Computed values

| Compound | Space group | Method | Computed direct gap E_g,dir [eV] |
|---|---|---|---|
| CsRbK4Te2H2 | I4/mmm | M08-SO | 4.733 |